PET-OMat-S+D3(BJ) (machine-learned potential) gives a (110)-oriented surface of CsYHgSe3 (space group #63) (4.1 Å thin film) a specific surface energy of 0.6 J/m^2.

PET-OMAD-S (machine-learned potential) gives the Ag_La⁰ defect in LaAg5 (space group #216) (24-atom supercell, La-rich conditions) a formation energy of 2.5 eV.

HISS gives a (110)-oriented surface of VMo3 (space group #225) (4.4 Å thin film) an electron work function of 4.5 eV.

SevenNet-l3i5 (machine-learned potential) predicts that RbMgIrCl6 (space group #149) (remark: without LO-TO splitting) has a highest phonon wavenumber at q = 0 (without LO–TO splitting) of 317 cm^-1.

HSE06+D3 gives a 2D form of MgAl2Se4 (space group #166) (1-layer slab) an average nearest-neighbor distance of 2.388 angstrom, a separation of the outermost nuclei along the surface normal of 9.525 angstrom and an a of 3.866 angstrom.

PET-OMat-S (machine-learned potential) gives the (100) surface of Bi2Se3 (space group P21/m) (21.7 Å film) a specific surface energy of 0.1 J/m^2.

HSE06 predicts that the V_Lu⁰ defect in LuIr3B2 (space group #191) (calculated in a cell of 36 atoms) has a density of states within about 0.4 eV of the Fermi energy of 0.281 states/eV per atom.

LDA predicts that In2GaAs2Sb (space group P-3m1) has a density of states within about 0.2 eV of the Fermi energy of 0.473 states/eV per atom.

MS1 predicts that a (100)-oriented surface of Y3Co (space group #62) (6.9 Å thin film) has an electron work function of 2.5 eV.

PBEsol gives H substituting for O (2-fold site) in AgAlO2 (space group Pna21) (1 in 16) a substitution energy of 4.4 eV.

r2SCAN gives Sc substituting for Cu in CuPN2 (space group I-42d) (1 in 8) an a of 4.519 angstrom, a lattice constant c of 7.659 angstrom, a mean distance between the dopant and its 4 nearest neighbours of 2.172 angstrom and a volumetric strain based on volume per atom of 2.207 %.

r2SCAN predicts that a (110)-oriented surface of Zr2TiNbN4 (space group #99) (6.7 Å thin film) has an average nearest-neighbor distance of 2.131 angstrom, a geometric slab thickness excluding atomic radii of 4.724 angstrom and a minimum interatomic distance of 1.987 angstrom.